Computed values

| formula | symmetry | experiment | theory | result |
|---|---|---|---|---|
| CaNiRuGe2 | I-4m2 | - | r2SCAN | crystallographic density Dx 6.69 g/cm3; decomposition energy ΔEd (compound minus competing phases) -13 meV per atom; atomization energy per atom 4.73 eV atom⁻¹; density of states at the Fermi level 0.32 per eV per atom |
| zinc-blende ZnS | F-43m | density 4.09 g/cm³ (β, 300 K) | optB86b-vdW | crystallographic density Dx 4.10 g/cm3; decomposition energy ΔEd (compound minus competing phases) -502 meV per atom |
| Er5Ge3C | P63/mcm | - | r2SCAN | crystallographic density Dx 9.13 g/cm3; decomposition energy ΔEd (compound minus competing phases) 15 meV per atom; density of states at the Fermi level 0.68 per eV per atom |
| Sr4Zr4O11 | Pm | - | r2SCAN+rVV10 | crystallographic density Dx 5.36 g/cm3; decomposition energy ΔEd (compound minus competing phases) 58 meV per atom; atomization energy per atom 6.79 eV atom⁻¹ |
| pyrochlore Lu2V2O7 | Fd-3m | - | r2SCAN+U | crystallographic density Dx 7.71 g/cm3; decomposition energy ΔEd (compound minus competing phases) 35 meV per atom |
| Ag2TeBr6 | R-3 | - | r2SCAN+rVV10 | crystallographic density Dx 5.23 g/cm3; decomposition energy ΔEd (compound minus competing phases) 3 meV per atom; atomization energy per atom 2.38 eV atom⁻¹ |
| Cs3CuS2 | R-3c | - | r2SCAN+rVV10 | crystallographic density Dx 3.84 g/cm3; decomposition energy ΔEd (compound minus competing phases) -13 meV per atom; atomization energy per atom 3.20 eV atom⁻¹ |
| La6Sn3O2 | C2/m | - | r2SCAN | crystallographic density Dx 5.62 g/cm3; decomposition energy ΔEd (compound minus competing phases) 240 meV per atom; atomization energy per atom 5.04 eV atom⁻¹; density of states at the Fermi level 0.58 per eV per atom |
| Rb2CaCl4 | I4/mmm | - | r2SCAN+rVV10 | crystallographic density Dx 2.56 g/cm3; decomposition energy ΔEd (compound minus competing phases) 25 meV per atom; atomization energy per atom 3.82 eV atom⁻¹ |
| VOCl | Pmmn | density 3.45 g/cm³ (X-ray density) | r2SCAN+U+rVV10 | crystallographic density Dx 3.46 g/cm3; decomposition energy ΔEd (compound minus competing phases) -27 meV per atom |
| cubic double perovskite Ba2CaMoO6 | - | - | r2SCAN | crystallographic density Dx 5.70 g/cm3; atomization energy per atom 5.83 eV atom⁻¹ |
| Sr2OTe | P4/nmm | - | r2SCAN+rVV10 | crystallographic density Dx 4.94 g/cm3; decomposition energy ΔEd (compound minus competing phases) 1 meV per atom; atomization energy per atom 4.85 eV atom⁻¹ |